Simulation summary

| Crystal | Symmetry | Case | Theory | Remark | ²⁷Al isotropic hyperfine coupling constant [MHz] | Axial part b of the aluminum-27 hyperfine interaction (A∥ = A_iso + 2b) [MHz] |
|---|---|---|---|---|---|---|
| wurtzite AlN | P63mc | Fe on Al's site, charge +1, spin 2, about C3v symmetry, nucleus: Al with 4 N at 1.89 to 1.90 Å, 4.36 Å from the atom with the most spin, mean of 3 alike | DD-PBE0 on HSE06 geometries | the isotropic part lacks core polarization | 0.14 | 0.26 |
| alpha-Al2O3 | - | Rh_i defect, charge 0, spin 1/2, about C1 symmetry, nucleus: Al with 5 O at 1.80 to 1.98 Å, 2.42 Å from the atom with the most spin | DD-PBE0 on HSE06 geometries | the isotropic part lacks core polarization | -21.0 | 0.52 |